Simulation summary

formula; symmetry; system; method; vacuum work function [eV]
Co₅Cu₂(100) surface; Immm; film 3.7 angstroms in thickness; r²SCAN; 4.27